DFT results

r2SCAN+rVV10 predicts that monoclinic CsTl₂BiBr₆ (space group P2₁) has a volume per atom of 36.9 A^3/atom.

HSEsol predicts that KAlS2 (space group C2/c) has a volume per atom of 24.1 A^3/atom.

r2SCAN+U predicts that monoclinic Ca₂Fe₃Sb₂O₁₂ (space group C2/m) has a volume per atom of 13.0 A^3/atom.

r²SCAN gives trigonal FeBe₂H₆ (space group P3̄1m) a volume per atom of 6.4 A^3/atom.

r²SCAN predicts that cubic Li₂N₃ (space group Pm3̄) has a volume per atom of 12.0 A^3/atom.

r²SCAN predicts that orthorhombic MgMnPt (space group Pnma) has a volume per atom of 16.1 A^3/atom.

r²SCAN predicts that monoclinic RbTl₄Cl₅ (space group P2₁) has a volume per atom of 32.5 A^3/atom.

r2SCAN+rVV10 predicts that monoclinic KNdSiS₄ (space group P2₁) has a volume per atom of 25.0 A^3/atom.